DFT results

When tetragonal BaCl4F2Si (I4/mmm, #139) is calculated with MS-PBEl (remark: doubtful: the cell and its end members may not have kept one structure), the energy of mixing from BaSiF6 and BaSiCl6 in the Fm-3m structure is -13.22 meV/atom.